Nb2CN (Imm2), +1.5% biaxial strain in the (010) plane; DFT-PBE; atomic volume: 11.5 Å³ per atom
Pb2CGe (R3m); PET-OMat-S (machine-learned potential); atomic volume: 26.0 Å³ per atom